InAl2Ga2BP6 in Cm was studied in HSEsol (remark: doubtful: it includes the strain energy of another functional's geometry), where its mixing enthalpy with respect to Cm InGa<sub>4</sub>BP<sub>6</sub> and Cm InAl<sub>4</sub>BP<sub>6</sub> equals 0.975 meV/atom.